DFT results

Compound	System	Theory	Remark	Assigned motion's contribution to the vibrational band [%]
α-cristobalite SiO₂(101) slab bearing 4.9 single silanols (≡Si-OH) per square nanometer of surface	band of the wag of NH2 bonded to Hf (one mode per cell) at the reacting site after the step O-HfI3* + NH3 → O-HfI2(NH2)* + HI (earlier: HfI4 binds at O-H and loses I as HI), 1.6 nm² cell	r2SCAN+rVV10	the product may have lower forms; less sure, as it couples to atoms that were held	76
amorphous InGaZnO4 with 6.9 OH per nm²	band of the rock of SiH2 bonded to two O (mixed with the skeletal bend at SiH2 bonded to two O; one mode per cell) at the reacting site after the step O-H* + O-SiH2(NHtBu)* → (O)2SiH2* + tBuNH2 (earlier: SiH2(NHtBu)2 binds at O-H and loses NHtBu as tBuNH2), 1.2 nm² cell	r2SCAN+rVV10	one small patch, and a learned potential made the glass; the product may have lower forms	45